Rh2Pt (space group Pnma) was studied in AM05, where its average DOS within approximately ±0.4 eV of the Fermi level equals 1.579 states/eV per atom.

Within HSE06, Al substituting for Ge (site 3 of 3) in Sr2Pt3AgGe4 (space group C222) (1 in 12) is found to have an average DOS within approximately ±0.4 eV of the Fermi level of 0.363 states/eV per atom.

Within vdW-DF-cx, an Al dopant on a Zn site (4-fold site) in Zn4Ba3Si4 (space group C2/m, no. 12) (1 out of 12) is found to have an average DOS within approximately ±0.4 eV of the Fermi level of 0.352 states/eV per atom.

Within r2SCAN, a neutral Pd-site vacancy (site 2 of 4) in InCu4Pd7 (space group P-1, no. 2) (24-atom host supercell) (remark: doubtful: the average over energy may be far from the value at the Fermi level itself, and can even change the other way) is found to have an average DOS within approximately ±0.4 eV of the Fermi level of 0.497 states/eV per atom.

Within r²SCAN+SOC, a Bi dopant on a Po site in La4PoTe3 (space group Pm-3m, no. 221) (1 out of 4) is found to have an average DOS within approximately ±0.4 eV of the Fermi level of 0.686 states/eV per atom.

Within PBEsol, a Sn dopant on a Zn site in ZnCu2Sc3 (space group P4/mmm, no. 123) (1 out of 4) is found to have an average DOS within approximately ±0.4 eV of the Fermi level of 0.827 states/eV per atom.

Within r2SCAN, a Ge dopant on a Si site (7-fold site) in AuPd2Si4 (space group R-3m, no. 166) (1 out of 28) is found to have an average DOS within approximately ±0.4 eV of the Fermi level of 0.292 states/eV per atom.

A Bi dopant on an In site in InCo2MnN (space group P2/m, no. 10) (1 out of 6) was studied in LDA (remark: not the ground state), where its average DOS within approximately ±0.4 eV of the Fermi level equals 1.143 states/eV per atom, its spin polarisation in the vicinity of the Fermi level equals -23.96 %, its total spin magnetic moment of the cell equals 22.34 μ_B and its highest spin moment of any atom equals 2.314 μ_B.

A Sn dopant on a Ga site in rocksalt gallium(II) telluride (1 out of 27) was studied in optB86b-vdW (remark: doubtful), where its average DOS within approximately ±0.4 eV of the Fermi level equals 0.488 states/eV per atom.

Within MS0, a vanadium dopant on a Pd site in B20 AlPd (dopant: V, 6.25%) is found to have an average DOS within approximately ±0.4 eV of the Fermi level of 0.246 states/eV per atom, a spin polarisation in the vicinity of the Fermi level of 7.56 %, a total spin magnetic moment of the cell of 2.941 μ_B and a highest spin moment of any atom of 2.251 μ_B.

Neutral O at an interstitial site in AuPd3La2As4 (space group P-4m2, no. 115) (30-atom host supercell) was studied in optPBE-vdW, where its average DOS within approximately ±0.4 eV of the Fermi level equals 0.355 states/eV per atom.

A neutral O interstitial in Sc6Sb5Se (space group C2/m) (36-atom cell) was studied in HISS, where its average DOS within approximately ±0.4 eV of the Fermi level equals 0.133 states/eV per atom.